Q: What does DFT-r2SCAN give for hexagonal Cu3 Ge2 Sc3 Si1 [#189]?
A: The ⟨q_Bader⟩(Sc) is 1.55 e, the ⟨q_Bader⟩(Cu) is -0.32 e, the ⟨q_Bader⟩(Ge) is -1.43 e and the ⟨q_Bader⟩(Si) is -0.83 e.

Task: estimate the DFT-r2SCAN result for orthorhombic B4 Ca2 Rh5 [#69].
Answer: ρ × λ (worst axis) 21.8 ×10⁻¹⁶ Ω m²